Calculated properties

SrMg5Au2 in Immm by r2SCAN meta-GGA => permittivity at 633 nm (ε1) -15, permittivity at 633 nm (ε2) 13